DFT results

CuAc2CsSe6 (space group C2/m)
functional: HSE06
calculated band gap: 1.53 eV

Li4Ba3Ge2N6 (space group C2/m)
functional: r²SCANh
calculated band gap: 2.99 eV